Calculated properties

Task: estimate the PBEsol result for a (11-20) film of GaAlN2 (about 8 Å thick, with Sc for the outermost Al).
Answer: electron affinity 2.4 eV

Q: What does LDA give for the wurtzite InSb (11$\bar{2}$0) surface in P6$_{3}$mc (t$_{film}$ = 7.0 Å)?
A: The electron affinity is 4.3 eV.
In the lab, InSb (phase not stated) shows an electron affinity of 4.59 eV (77 K).

Task: estimate the PBE result for the CdZnSSe (11$\bar{2}$0) surface in P3m1 (t$_{film}$ = 6.2 Å).
Answer: electron affinity 3.9 eV

Task: estimate the LDA result for the (100) surface of Sr2HfZrO6 in I4/m (11.5 Å film).
Answer: electron affinity 2.2 eV

Task: estimate the RPBE result for a sheet of Hf2SnS6.
Answer: electron affinity 5.3 eV

Task: estimate the PBEsol result for the LiAgCl$_{2}$ (110) surface in P4/mmm (t$_{film}$ = 8.0 Å).
Answer: electron affinity 3.7 eV

Q: What does HSE06 give for the (11-20) surface of Al2NP in R3m (3.5 Å film)?
A: The electron affinity is 2.9 eV.

Task: estimate the r2SCAN result for a (001) slab of MgS (≈10 Å thick, Mg → Cd substitution at the outermost Mg sites).
Answer: electron affinity 4.2 eV